PBEsol run on AlHg2Cu5 (I4/mmm) finished: cell volume per atom = 13.9 Å³/atom
HSE06 run on Al4NiCoRu2 (P4mm) finished: cell volume per atom = 12.4 Å³/atom